Computed values

amorphous ternary oxide containing indium and zinc in a mole ratio of 2 to 1, O atom (neighbours Zn at 1.92 Å (which has 4 O), Zn at 1.93 Å (4 O), Zn at 1.95 Å (4 O), Zn at 1.99 Å (4 O)), quenched sample no. 3, free of defects, convolved with a 1 eV broadening function, energies calibrated on the observed peak of ZnO / LAK with a full core hole on r2SCAN geometries (remark: not checked against measurements; a learned potential made the glass) / peak cross-section of the O K-edge absorption (the only peak): 1.41 Mb